hydroxylated α-Al2O3(0001) surface with 15.3 bridging OH groups per nm², F atom (in F3Sn; bonded to Sn; accepting an H bond from O; one of 3 alike) of reacted SnF4 (split into F3HOSn (with OH from the slab, on O) and F (on Al)), coverage 0.73 × 10¹⁴ cm⁻² by HSE06 ΔSCF on r2SCAN+rVV10 geometries (remark: not checked against measurements; other products may be lower) → core-level F 1s binding-energy shift (relative to F bonded to Sn in gaseous SnF4) -3.60 eV
α-quartz silicon dioxide, F-for-O substitution complexed with a Zr-for-Si substitution, charge +1, atom: F with 1 Si at 1.59 Å, part of the defect by HSE06 ΔSCF on r2SCAN geometries (remark: such values missed their lab check, which had only other elements) → core-level F 1s binding-energy shift (relative to F on O's site at charge +1) -3.26 eV